Computed values

PBE gives a 2D slab of Mg2SnBr6 (under an in-plane biaxial strain of -3%) an electron affinity of 3.46 eV.
LDA gives a 2D slab of CdI2 (under an in-plane biaxial strain of -2%) an electron affinity of 3.94 eV.
r2SCAN gives a 2D slab of Ga6TeSe3S2 (remark: doubtful) an electron affinity of 3.76 eV.
PBEsol gives a sheet of AuGaBr4 an electron affinity of 4.84 eV.
PBE predicts that a sheet of ZrMoS4 (+1.2% biaxial strain in its plane) has an electron affinity of 6.17 eV.
r2SCAN gives a 2D slab of SnSe2 an electron affinity of 5.23 eV.
HSE06 predicts that a sheet of SnGeTe2 (+2% biaxial strain in its plane) (remark: doubtful) has an electron affinity of 3.16 eV.
PBE gives a 2D slab of In6Se5S (under an in-plane biaxial strain of -1%) (remark: doubtful) an electron affinity of 4.42 eV.